Calculated properties

compound	symmetry	method	mixing enthalpy with respect to P63mc ZnS and P63mc CdS [meV/atom]
ZnCd5S6	P31m	LDA	5.617